Computed values

Task: estimate the DFT (LDA) result for Se-doped monoclinic HfO2 (P21/c) with Se on 3.12% of anion sites (stress-free, Hf32O62Se2 cell) (remark: not checked against measurements).
Answer: smallest of the three pseudocubic lattice parameters 5.075 Å, length of the middle pseudocubic axis 5.177 Å and largest pseudocubic lattice parameter 5.210 Å

Task: estimate the HISS + one-dimensional multiphonon theory with HSE06 coupling result for substitutional chromium on the germanium site in argutite (germanium dioxide) (net spin 1 μB at charge +1 and 2 μB at charge 0) (remark: a lower electronic state was found; other routes probably dominate; depends on where the coupling is taken; such values missed their lab check badly, and real capture can be far faster).
Answer: direct NMP hole capture cross section, 300 K, charge state 0 8.2e-20 cm²

Task: estimate the r2SCAN molecular dynamics result for one impact of a neutral 25 eV Cl atom on clean monoclinic HfO2(-111) surface (incident along the normal, aimed at a point 0.1 Å from the highest Hf atom, on a line that passes 1.69 Å from O at the top and 0.10 Å from Hf 0.9 Å below the top, slab at 0 K) (remark: not checked against measurements; the total energy wasn't well conserved; one trajectory, not a mean).
Answer: kinetic energy of the reflected chlorine atom 10.21 eV and fraction of incident energy retained by the reflected Cl 40.8 %

Task: estimate the DFT-HSE06 result for substitutional rhodium on the titanium site in rutile (titanium dioxide) (charge 0, spin 1/2, about C2h symmetry, nucleus: O with 2 Ti at 1.90 to 1.96 Å and 1 Rh at 2.00 Å, 2.0 Å from the atom with the most spin, mean of 2 alike).
Answer: ¹⁷O HFC principal value Aii (lowest in magnitude) 0.76 MHz, ¹⁷O principal hyperfine coupling constant (middle by magnitude) 3.16 MHz, largest-magnitude principal value of the ¹⁷O hyperfine tensor -7.72 MHz and core correction A1c to the ¹⁷O Fermi-contact hyperfine coupling 1.17 MHz

Q: What does r2SCAN-D4//ωB97X-D3(BJ) give for the reactant complex of the gas-phase abstraction Ir(EtCp)(CO)2 + Cl → Ir(cyclo[C(CHCH3)CHCHCHCH])(CO)2 + HCl (doublet) (remark: not checked against measurements)?
A: The relative enthalpy at 298 K (vs. separated reactants) is -145.8 kJ mol⁻¹.

Task: estimate the DFT-r2SCAN result for Al on Si's site next to B on Si's site in HfSiO4 (space group I41/amd) (in its lowest form at each charge) (remark: the pair may not be bound; not checked against measurements).
Answer: relaxation volume of the defect with charge -2, electron chemical potential at the VBM -0.6 Å3, defect relaxation volume in charge state -2 at EF = E_CBM -8.6 Å3, change in formation energy per unit tensile biaxial strain in the (001) plane for charge state -2 with the Fermi level at the valence band maximum 42 meV/%, dE_f/dε for uniaxial stress ∥ [100] (ε > 0 in tension, q = -2, EF = E_VBM, min. over orientations) 19 meV/% and upper limit over orientations of the formation energy vs. tensile strain slope, uniaxial stress along [100], charge -2, Fermi energy at the valence band edge 21 meV/%

Q: What does harmonic transition-state theory on r2SCAN+rVV10//rev-vdW-DF2 give for the elementary step Si2H6_ad → 2 SiH3_ad on Mo(321) with a Br precoverage of 6.3 × 10¹⁴ atoms/cm² (1.11 nm² cell) (remark: the same calculation in rev-vdW-DF2 missed its lab check on clean surfaces' barriers; the barrier may be far too high, as the path may not begin at the reactant's lowest pose; the layer rearranges into a higher form than its reference, and a lower one may exist; only an estimate, as no saddle converged)?
A: The log10 of the reactive sticking probability at 300 °C, assuming no blocking by the layer is -0.6.

Task: estimate the r2SCAN ΔSCF on r2SCAN+rVV10 geometries result for a surface Ru atom (bonded to 6 Al and 4 Ru, and to Pt of the adsorbate; level with the adsorbate-free surface's top heavy atom) beside intact adsorbed Pt(MeCp)Me3 on bare RuAl(110) (coverage 1.00 per nm²) (remark: its lab check passed, but had no case like this; partly dissociated, with a bond stretched by over 18%; its calibration, in a metal, may not carry over; at best metastable, as a reacted form is lower).
Answer: binding energy of the Ru 3d5/2 photoemission line (zero at the Fermi level, calibrated using one measured line) 278.75 eV

Q: What does LAK with a full core hole on r2SCAN geometries give for an O atom (neighbours In at 2.06 Å (which has 5 O), In at 2.07 Å (6 O), In at 2.14 Å (6 O)) in amorphous In-Ga-Zn oxide (In:Ga:Zn = 3:2:1) (defect-free, quenched sample 5, 1 eV broadening, energy scale calibrated to ZnO's measured peak) (remark: such values missed their lab check; a learned potential made the glass)?
A: The onset energy of the oxygen K-edge NEXAFS spectrum at the 0.25 Mb level is 531.35 eV, the O K-edge XAS centroid (528–548 eV) is 538.42 eV, the O K-edge XAS peak position (1st of 3 peaks) is 532.9 eV, the photon energy of O K-edge absorption peak 2 of 3 is 537.7 eV and the energy position of peak 3 of 3 in the O K-edge absorption spectrum is 541.0 eV.

Task: estimate the HSE06 ΔSCF on r2SCAN geometries result for a Ga atom (neighbours O at 1.82, 1.84, 1.85 and 1.91 Å; nearest metal Ga at 3.02 Å) in amorphous In-Ga-Zn-O (In:Ga:Zn = 1:3:6) (defect-free, quenched sample 8) (remark: not checked against measurements; a learned potential made the glass).
Answer: Ga 2p binding energy relative to the average for gallium in the defect-free film 0.01 eV

Q: What does PBEsol on r2SCAN+rVV10 geometries give for a short-circuited Ru(0001)/Hf0.5Zr0.5O2(111)/Ru(0001) capacitor with a polar Pca2_1 film (6 cation planes thick, ordered alloy, hcp Ru strained to fit the film, abrupt single-domain model, polarization counted from cubic fluorite, with Mo in place of all the outermost cations and 1 O added for each outermost cation at its top interface) (remark: not checked against measurements)?
A: The ΔE (Pup state minus P_down state) is -0.64 J/m².

Q: What does harmonic transition-state theory on r2SCAN+rVV10//rev-vdW-DF2 give for the reaction Ti(N(CH3)2)3(Cp)* + H* → Ti(N(CH3)2)3* + CpH* on Si/Ti-terminated C54-TiSi2(131) (axes a < b < c) (remark: the same calculation in rev-vdW-DF2 missed its lab check on barriers; only an estimate, as no saddle converged)?
A: The log10 kb (s⁻¹ per site, unit coverages) at 300 °C is -7.2.

Task: estimate the DFT-r2SCAN result for aluminum nitride (space group F-43m, cubic) (in tension along [110], other stresses relaxed).
Answer: transverse strain ε_[001] under an applied tensile strain of 15% -12.1 %, transverse strain ε_[001] under an applied tensile strain of 17.5% -15.0 %, transverse strain ε_[001] under an applied tensile strain of 18.6% -16.3 % and transverse strain ε_[001] under an applied tensile strain of 20% -18.3 %

Task: estimate the RPBE result for H diffusion along the coincidence interface of Cu(111) with Ti(0001) (matched at 4:3 surface cells, rotated by 30°, Ti strained by -0.6% and -0.6%) (remark: the same calculation in r2SCAN missed its lab check; an idealized interface; the defect probably lies lower away from the interface).
Answer: energy change on segregation from the lowest-energy site in bulk Cu (negative if energetically favourable) -0.72 eV

Q: What does r2SCAN+rVV10 give for wurtzite ZnO doped with 8.33% Cd on the cation sites ((0001) film at +1% biaxial strain, one quasi-random Zn44Cd4O48 cell)?
A: The mean net Bader charge of Zn is 1.29 e, the mean net Bader charge of Cd is 1.21 e and the mean net Bader charge of O is -1.28 e.

Q: What does rev-vdW-DF2 give for an ordered monolayer of the carboxylic acid C5H10O2 (R-COOH → RCOO* + ½ H2, R = butyl) on bare NiAl(110) (4.33 molecules per nm², 1 per cell)?
A: The number of gauche defects in the tails is 0 per cell, the average number of bonds to the surface is 2 per molecule and the average O(molecule)–Al(surface) bond distance is 1.90 Å.

Task: estimate the r2SCAN+rVV10//rev-vdW-DF2 result for the elementary step *Al(CH3)3Cl + *WO2Cl → *Al(CH3)2Cl + *WO2(CH3)Cl on the W(110) surface (remark: the same calculation in rev-vdW-DF2 missed its lab check; a bond is so stretched that an adsorbate may be little more than its pieces; only an estimate, as no saddle converged).
Answer: ETS − EIS, with the reactants adsorbed separately as the initial state 0.96 eV

Task: estimate the LAK with a full core hole on r2SCAN geometries result for an O atom (of a hydroxyl; neighbours Zn at 2.10 Å (which has 4 O), In at 2.17 Å (5 O), In at 2.65 Å (6 O); H at 0.974 Å; 0.97 Å from the defect) at interstitial H (charge +1; as a hydroxyl; nearest metals Ga at 2.4 Å, Zn at 2.5 Å, In at 2.6 Å, In at 3.1 Å and Zn at 3.1 Å) in amorphous InGaZnO4 (cooled at 3 K/ps) (remark: such values missed their lab check; a learned potential made the glass).
Answer: O K-edge absorption onset shift relative to the same atom without the defect 1.74 eV and ΔE_centroid (O K-edge XAS, relative to the same atom without the defect) 0.74 eV

Q: What does DFT-r2SCAN give for the 10 O atoms (those within 4 Å of the defect) at interstitial H (charge -1; as H on metal; nearest metals In at 1.8 Å, In at 1.9 Å, In at 2.9 Å, In at 3.0 Å and Ga at 3.7 Å) in amorphous In-Ga oxide (In:Ga = 2:1) (remark: not checked against measurements; a learned potential made the glass; usually not the lowest form at this charge; without the cell's charged background, about 0.2 eV higher per unit of positive charge)?
A: The average initial-state O 1s BE shift vs. the same atoms in the defect-free cell is -0.24 eV.

Q: What does RPBE//rev-vdW-DF2 give for the reaction CH2CHCH* → CH2CHC* + H* on Pt(111)?
A: The activation energy from the adsorbed reactant is 0.57 eV.

Task: estimate the HSE06 on r2SCAN geometries result for an O atom (bonded to 2 In and 1 Zn; 3.15 Å from the defect) at interstitial H (charge -1; as a hydroxyl; nearest metals Zn at 2.4 Å, In at 2.4 Å, Zn at 2.4 Å, In at 2.5 Å and Zn at 2.9 Å) in amorphous In-Ga-Zn-O (In:Ga:Zn = 5:1:6) (remark: such values missed their lab check; a learned potential made the glass; the structure isn't a minimum in HSE06; it may ionize in a larger cell; metals trap two of the electrons, and in HSE06 such forms are almost never as stable as charge +1).
Answer: ¹⁷O C_Q 6.07 MHz

Task: estimate the r2SCAN on HSE06 geometries result for Rh on Ti's site in tetragonal SrTiO3 (space group I4/mcm) (charge +1, spin 1, about C1 symmetry, nucleus: Rh with 6 O at 1.86 to 1.99 Å, part of the defect and with the most spin) (remark: transition-metal guests' couplings missed their lab check; some of the distortion may be the host's own; the orbital term is left out, and may be large).
Answer: Fermi contact hyperfine coupling of ¹⁰³Rh 34.3 MHz and anisotropic ¹⁰³Rh hyperfine constant b (A∥ = a + 2b) -9.29 MHz

Task: estimate the DFT-HSE06 result for a tungsten interstitial defect in ZB gallium arsenide (charge +1, spin 1/2, about C3v symmetry, nucleus: Ga with 4 As at 2.37 to 2.48 Å and 1 W at 2.74 Å, 2.74 Å from the atom with the most spin) (remark: the isotropic part lacks core polarization).
Answer: gallium-69 hyperfine parameter along the principal axis of weakest coupling -117 MHz, gallium-69 hyperfine parameter along the principal axis of second-strongest coupling -124 MHz and principal value of A(⁶⁹Ga) with the greatest magnitude -124 MHz

Q: What does G0W0@ωB97X-D3(BJ)//ωB97X-D3(BJ) give for gaseous ZrF(OH)2 (name: fluorodihydroxozirconium) (remark: not checked against measurements)?
A: The binding energy of occupied level 7 counted down from the HOMO, degenerate levels counted once is 17.3 eV, the binding energy of occupied level 8 counted down from the HOMO, degenerate levels counted once is 30.0 eV, the binding energy of occupied level 9 counted down from the HOMO, degenerate levels counted once is 34.2 eV, the binding energy of occupied level 10 counted down from the HOMO, degenerate levels counted once is 37.2 eV, the binding energy of occupied level 11 counted down from the HOMO, degenerate levels counted once is 37.9 eV and the binding energy of occupied level 12 counted down from the HOMO, degenerate levels counted once is 38.5 eV.

Task: estimate the HSE06 on r2SCAN+rVV10 geometries result for Pca2₁ Hf0.5Zr0.5O2 with 12.5% Gd on cation sites and 6.25% F on anion sites (stress-free, one quasi-random Hf14Zr14Gd4O60F4 cell, lowest unconstrained path found for polarization reversal in 32 formula units) (remark: 4f levels left out).
Answer: theoretical bandgap energy (at the transition state) 5.75 eV

Task: estimate the DFT-r2SCAN result for an O atom (bonded to 2 Ga and 1 Zn; 1.82 Å from the defect) at interstitial H (charge +1; as a hydroxyl; nearest metals Ga at 2.4 Å, Zn at 2.6 Å, Ga at 2.7 Å, Ga at 2.9 Å and Zn at 3.0 Å) in amorphous In-Ga-Zn-O (In:Ga:Zn = 1:3:2) (remark: not checked against measurements; a learned potential made the glass; without the cell's charged background, about 0.2 eV higher per unit of positive charge; with the core hole its sign may differ).
Answer: initial-state O 1s core-level binding energy shift relative to the O average in the defect-free film 0.49 eV and change in the atom's initial-state O 1s binding energy on introducing the defect 0.33 eV

Task: estimate the r2SCAN ΔSCF on r2SCAN+rVV10 geometries result for a Ru atom (bonded to 4 O, and to As of the surface) of intact adsorbed RuO4 on pristine In0.5Ga0.5As (110) facet (coverage 0.69 per nm²) (remark: its lab check passed, but had no case like this; the alloy is an ordered stand-in; its calibration, in a metal, may not carry over; a bond of the surface opens; less sure, as electrons probably drifted into a level that the hole pulls down; less sure for a transition metal in a compound).
Answer: binding energy Eb of the ruthenium 3d5/2 level with respect to the vacuum level of the surface without adsorbates (calibrated to one measured line) 288.56 eV

Task: estimate the DFT-r2SCAN result for an O atom (bonded to 2 In and 1 Ga; 3.44 Å from the defect) at an O vacancy holding one H (charge -1; as H on metal; the missing O was bonded to 2 Ga; nearest metals Ga at 1.4 Å, Ga at 1.7 Å, Ga at 2.6 Å, In at 2.9 Å and In at 3.5 Å) in amorphous In-Ga-O with In:Ga = 1:2 (remark: not checked against measurements; a learned potential made the glass; metals trap two of the electrons, and in HSE06 such forms are almost never as stable as charge +1; without the cell's charged background, about 0.2 eV higher per unit of positive charge; with the core hole its sign may differ).
Answer: initial-state O 1s core-level binding energy shift relative to the O average in the defect-free film -0.56 eV and change in the atom's initial-state O 1s binding energy on introducing the defect 0.07 eV

Task: estimate the PBEsol + a Boltzmann size-effect model result for TaIr (space group Pmma, orthorhombic) ((100) top surface, current along [010], single crystal with fully diffuse surfaces) (remark: not checked against measurements; its bulk resistivity comes from a calculation that missed its lab check; the lattice has imaginary phonons at 295 K in one or more functionals).
Answer: square-wire resistivity at 295 K and 5 nm linewidth 32.9 μΩ·cm, square-wire resistivity at 295 K and 10 nm linewidth 29.1 μΩ·cm and square-wire resistivity at 295 K and 20 nm linewidth 27.1 μΩ·cm

Q: What does rev-vdW-DF2 give for RhCl2(ads) → RhCl(ads) + Cl(ads) on Rh(211) at a P precoverage of 3.7 nm⁻² (1.07 nm² cell) (remark: this method puts whole depositions too far uphill)?
A: The reaction energy for separately adsorbed reactants and products is -0.43 eV.

Q: What does r2SCAN-D4/SMD//B3LYP-D4 with 12 explicit outer waters give for the formation of [Cr(C2H3N3)2(H2O)4]³⁺ from [Cr(C2H3N3)(H2O)5]³⁺ and C2H3N3 in water with loss of H2O (ligand, in any protonation state: 1,2,4-triazole) (remark: the same calculation in ωB97M-V/SMD missed its lab check; the method's mean absolute error on like measurements is 2.9 log units)?
A: The common logarithm of the equilibrium binding constant at 25 °C is 1.5.

Task: estimate the DFT-r2SCAN result for an O atom (bonded to 1 Ga and 3 Zn at 1.83 to 2.07 Å) in amorphous Ga-Zn-O with Ga:Zn = 1:5 (defect-free, quenched sample 3) (remark: such values missed their lab check; a learned potential made the glass).
Answer: ¹⁷O C_Q -2.74 MHz and EFG asymmetry parameter η 0.43